First-principles data

A (010)-oriented surface of La<sub>6</sub>RuTe<sub>5</sub> in C2/m (13.4 Å slab) was studied in r2SCAN meta-GGA, where its calculated band gap equals 0.00 eV.

A (11-20) film of LaAl<sub>2</sub>Ge<sub>2</sub> (thickness t ≈ 8 Å) was studied in HSE06 hybrid DFT, where its calculated band gap equals 0.00 eV.

In the lab, bulk TiO2 (brookite, Pbca) shows a band gap of 3.2 eV. Within HSE06 hybrid DFT, a (010)-oriented surface of brookite (TiO<sub>2</sub>) (4.6 Å slab) is found to have a calculated band gap of 5.00 eV.

A (110)-oriented surface of Ni<sub>3</sub>Te<sub>2</sub>Se<sub>4</sub> in C2/m (14.4 Å slab) was studied in HSE06 hybrid DFT, where its calculated band gap equals 0.00 eV.

NbSnS<sub>3</sub>Se in Pm was studied in rVV10, where its calculated band gap equals 0.00 eV.

A (10-10)-oriented surface of Ru<sub>5</sub>Ir in P-62m (4.0 Å slab) was studied in HSE06 hybrid DFT, where its calculated band gap equals 0.00 eV.

The (11-20) surface of Mn3Fe2Co2 in R3m (6.0 Å film) was studied in DFT (PBEsol) (remark: doubtful), where its calculated band gap equals 0.00 eV.

TaNbInC in P-6m2 was studied in HISS, where its calculated band gap equals 0.00 eV.

A (010)-oriented surface of In<sub>2</sub>Al<sub>3</sub>P<sub>4</sub>Sb in Cm (6.1 Å slab) was studied in HSE06 hybrid DFT, where its calculated band gap equals 1.09 eV.

NaLiMgZrSe<sub>4</sub> in P2/m was studied in HSE06 hybrid DFT, where its calculated band gap equals 1.34 eV.

La<sub>5</sub>CS<sub>4</sub> in I4/m was studied in DFT (PBEsol), where its calculated band gap equals 0.00 eV.

Within HSE06 hybrid DFT, BaPdLiZn in R3m is found to have a calculated band gap of 0.00 eV.

Ni<sub>9</sub>Ga<sub>3</sub>BC<sub>2</sub> in P-3m1 was studied in DFT-LDA, where its calculated band gap equals 0.00 eV.

Within HISS+SOC, Co<sub>2</sub>HfSiGe in Cmcm is found to have a calculated band gap of 0.00 eV.

Within GW (G0W0@r²SCAN), CaHfS3 in Pnma is found to have a calculated band gap of 2.52 eV.

Within HSE06 hybrid DFT, the (100) surface of SrMgPt2Sn in I-4m2 (8.7 Å film) is found to have a calculated band gap of 0.00 eV.

Within HSE06+D3(BJ), TaBSe in R-3m is found to have a calculated band gap of 0.00 eV.

Within HSE12, a (110) film of Sc<sub>2</sub>PdCu<sub>2</sub> (thickness: approx. 12 Å, indexing: ordered cell) is found to have a calculated band gap of 0.00 eV.

A (110)-oriented surface of Gd<sub>3</sub>CuO<sub>6</sub> in P-1 (8.8 Å slab) was studied in HISS (remark: doubtful: the cells may differ in a second way, such as a distortion that only some of them made, so their differences needn't come from the stated change), where its calculated band gap equals 2.39 eV.

Within MS0, YSe<sub>2</sub> in P-1 is found to have a calculated band gap of 2.06 eV.

Within vdW-DF, MgZnSiO<sub>4</sub> in P2/m is found to have a calculated band gap of 3.87 eV.

LaYMg6 in P4/mmm was studied in r2SCAN meta-GGA, where its calculated band gap equals 0.00 eV.

Within HISS, a (110)-oriented surface of Fe<sub>4</sub>ZnGa in C2/m (3.5 Å slab) is found to have a calculated band gap of 0.00 eV.

A sheet of Bi<sub>2</sub>STeI<sub>2</sub> in Pm (3-layer slab) was studied in HSE06+D3, where its calculated band gap equals 1.21 eV.